Calculated properties

ωB97M-V//ωB97X-D3(BJ) predicts that gaseous GaMePh (name: methyl(phenyl)gallium) has a Ga 4p share of the extra electron's orbital in the relaxed anion of 38 %, a Ga 4s share of the extra electron's orbital in the relaxed anion of 31 %, a C 2p share of the extra electron's orbital in the relaxed anion of 16 %, a C 2s share of the extra electron's orbital in the relaxed anion of 5 %, a H 1s share of the extra electron's orbital in the relaxed anion of 4 % and a share of the extra electron's orbital in the relaxed anion that lies outside the free atoms' occupied shells of 6 %.
ωB97M-V//ωB97X-D3(BJ) gives gaseous GaEt2Cl (name: chlorodiethylgallium) a Ga 4p share of the extra electron's orbital in the relaxed anion of 44 %, a Ga 4s share of the extra electron's orbital in the relaxed anion of 20 %, a C 2p share of the extra electron's orbital in the relaxed anion of 11 %, a Cl 3p share of the extra electron's orbital in the relaxed anion of 6 %, a H 1s share of the extra electron's orbital in the relaxed anion of 6 % and a share of the extra electron's orbital in the relaxed anion that lies outside the free atoms' occupied shells of 10 %.
ωB97M-V//ωB97X-D3(BJ) predicts that gaseous GaMe2(OPh) (name: dimethyl(phenoxo)gallium) has a Ga 4p share of the extra electron's orbital in the relaxed anion of 45 %, a Ga 4s share of the extra electron's orbital in the relaxed anion of 20 %, a C 2p share of the extra electron's orbital in the relaxed anion of 12 %, a H 1s share of the extra electron's orbital in the relaxed anion of 6 %, a O 2p share of the extra electron's orbital in the relaxed anion of 4 % and a share of the extra electron's orbital in the relaxed anion that lies outside the free atoms' occupied shells of 10 %.
ωB97M-V//ωB97X-D3(BJ) predicts that gaseous Ga(NH2)3 (name: triamidogallium) (remark: the ion is at best metastable) has a Ga 4p share of the extra electron's orbital in the relaxed anion of 29 %, a N 2p share of the extra electron's orbital in the relaxed anion of 23 %, a Ga 4s share of the extra electron's orbital in the relaxed anion of 21 %, a H 1s share of the extra electron's orbital in the relaxed anion of 5 %, a share of the extra electron's orbital in the relaxed anion that lies outside the free atoms' occupied shells of 20 % and a root-mean-square radius of the extra electron's orbital in the relaxed anion of 2.5 Å.
ωB97M-V//ωB97X-D3(BJ) gives gaseous Ga(CF3)3 (name: tris(trifluoromethyl)gallium) a Ga 4p share of the extra electron's orbital in the relaxed anion of 51 %, a Ga 4s share of the extra electron's orbital in the relaxed anion of 22 %, a F 2p share of the extra electron's orbital in the relaxed anion of 7 %, a C 2p share of the extra electron's orbital in the relaxed anion of 7 %, a C 2s share of the extra electron's orbital in the relaxed anion of 4 % and a share of the extra electron's orbital in the relaxed anion that lies outside the free atoms' occupied shells of 8 %.
ωB97M-V//ωB97X-D3(BJ) predicts that gaseous GaMe2I (name: iododimethylgallium) has a Ga 4p share of the extra electron's orbital in the relaxed anion of 42 %, a Ga 4s share of the extra electron's orbital in the relaxed anion of 21 %, a C 2p share of the extra electron's orbital in the relaxed anion of 10 %, a I 5p share of the extra electron's orbital in the relaxed anion of 8 %, a H 1s share of the extra electron's orbital in the relaxed anion of 5 % and a share of the extra electron's orbital in the relaxed anion that lies outside the free atoms' occupied shells of 9 %.